With GW (G₀W₀@r2SCAN), we obtain for Ga4Al2Sb3As3 (space group P-4m2) a calculated smallest direct gap of 1.079 eV.
Calculations on In2AlPSb2 (space group Cm) (P = 4 GPa) with HSE06 yield a calculated smallest direct gap of 1.270 eV.